Simulation summary

ZrO2(-111) (monoclinic, clean surface), ordered monolayer of the carboxylic acid C7HF5O2 (R-COOH → RCOO* + H*, R = pentafluorophenyl, H* on a surface anion) by rev-vdW-DF2 (remark: not checked against measurements; a small difference, which magnifies errors) => incremental reaction energy per added molecule (2.25 → 3.38 nm⁻², negative if exothermic) -2.6 eV
pristine (0001) face of the α polymorph of Al2O3, ordered monolayer of the carboxylic acid C7H5F9O2 (R-COOH → RCOO* + H*, R = 1H,1H,2H,2H-perfluorohexyl, H* on a surface anion) by rev-vdW-DF2 (remark: not checked against measurements; a small difference, which magnifies errors; at one density or more, includes a rearrangement of the surface; at one density or more, a surface atom has sunk, which raises the work function, and another form may be as low) => incremental reaction energy per added molecule (2.04 → 2.56 nm⁻², negative if exothermic) -1.7 eV
bare RuO2(110) surface, ordered monolayer of the carboxylic acid C19H38O2 (R-COOH → RCOO* + H*, R = octadecyl, H* on a surface anion) by optB88-vdW on rev-vdW-DF2 geometries (remark: not checked against measurements; r2SCAN+rVV10's magnetism here may be an artefact; a small difference, which magnifies errors; at one density or more, without spin, though the layer may be magnetic) => incremental reaction energy per added molecule (2.55 → 3.40 nm⁻², negative if exothermic) -3.8 eV
bare rutile TiO2(110), ordered monolayer of the carboxylic acid C11H5F17O2 (R-COOH → RCOO* + H*, R = 1H,1H,2H,2H-perfluorodecyl, H* on a surface anion) by BEEF-vdW on rev-vdW-DF2 geometries (remark: not checked against measurements; sensitive to the slab's thickness; a small difference, which magnifies errors; at one density or more, protons moved, so the layer isn't quite the equation's product) => incremental reaction energy per added molecule (2.61 → 3.49 nm⁻², negative if exothermic) -1.7 eV